wurtzite GaN in P63mc, P on N's site next to a vacancy of N, net spin 1 μB at charge +2 and 0 μB at charge +1 | DD-r2SCAN + one-dimensional multiphonon theory with HSE06 coupling (remark: one charge is never the lowest (negative U); such values missed their lab check badly, and real capture can be far faster) | direct multiphonon capture cross-section at 300 K (hole capture at charge +1) 6.9e-17 cm²
beta-Si3N4, C replacing Si adjacent to C replacing Si, spin state with total moment 0 μB for defect charge -2 and 1 μB for defect charge -3, metastable form of the defect at charge -2 | r2SCAN + one-dimensional multiphonon theory with HSE06 coupling (remark: it has rearranged away from the named sites; one charge is never the lowest (negative U); the carrier changes its orbital on the way; one vibration describes it poorly; from an extrapolated curve; the repulsion is overstated; such values missed their lab check badly, and real capture can be far faster) | direct multiphonon capture cross-section at 300 K (electron capture at charge -2) 4.4e-21 cm²
CuAu-type In0.5Ga0.5As, Au replacing Ga, spin state with total moment 0 μB for defect charge 0 and 1 μB for defect charge -1 | r2SCAN + one-dimensional multiphonon theory with HSE06 coupling (remark: the spin is unsure; other routes probably dominate; depends on where the coupling is taken; such values missed their lab check badly, and real capture can be far faster) | direct multiphonon capture cross-section at 300 K (electron capture at charge 0) 9.9e-19 cm²
wurtzite ZnO in P63mc, Co on Zn's site, net spin 4 μB at charge +1 and 3 μB at charge 0 | DD-r2SCAN + one-dimensional multiphonon theory with HSE06 coupling (remark: other routes probably dominate; depends on where the coupling is taken; such values missed their lab check badly, and real capture can be far faster) | direct multiphonon capture cross-section at 300 K (electron capture at charge +1) 1.3e-19 cm²
HfO2 in Pca2_1, N replacing O, O site, CN = 4 (Hf), d_avg = 2.18 Å, M = 0 μB (q = +5), 1 μB (q = +4), metastable at q = +5 | DD-r2SCAN + one-dimensional multiphonon theory with HSE06 coupling (remark: it has rearranged away from the named sites; a lower electronic state was found; one charge is never the lowest (negative U); an unsure charge correction; a lower structure may be missing; the repulsion is overstated; such values missed their lab check badly, and real capture can be far faster) | direct multiphonon capture cross-section at 300 K (hole capture at charge +4) 2.4e-23 cm²
zinc-blende CdTe in F-43m, interstitial Te, net spin 1 μB at charge +1 and 0 μB at charge 0 | HISS + one-dimensional multiphonon theory with HSE06 coupling (remark: from an extrapolated curve; such values missed their lab check badly, and real capture can be far faster) | direct multiphonon capture cross-section at 300 K (hole capture at charge 0) 6.6e-16 cm²
4H-SiC, Mg replacing Si adjacent to Be replacing Si, hh configuration (hexagonal Si site + hexagonal Si site), total magnetic moment 1 μB for q = -1 and 0 μB for q = -2, metastable configuration for q = -2 | HSE06 + one-dimensional multiphonon theory (remark: the spin is unsure; from an extrapolated curve; other routes probably dominate; such values missed their lab check badly, and real capture can be far faster) | direct multiphonon capture cross-section at 300 K (hole capture at charge -2) 1e-15 cm² | direct multiphonon capture cross-section at 150 K (hole capture at charge -2) 1.5e-15 cm² | direct multiphonon capture cross-section at 450 K (hole capture at charge -2) 1.2e-15 cm² | direct multiphonon capture coefficient at 300 K (hole capture at charge -2) 9.4e-09 cm³/s | activation energy of the capture cross-section near 300 K (hole capture at charge -2) 0.00 eV
α-quartz SiO2, P replacing Si adjacent to B replacing Si, spin state with total moment 1 μB for defect charge +1 and 0 μB for defect charge 0, metastable form of the defect at charge 0 | HISS + one-dimensional multiphonon theory with HSE06 coupling (remark: near or past the s-wave limit, so it only shows fast capture; such values missed their lab check badly, and real capture can be far faster) | direct multiphonon capture cross-section at 300 K (hole capture at charge 0) 4.6e-14 cm²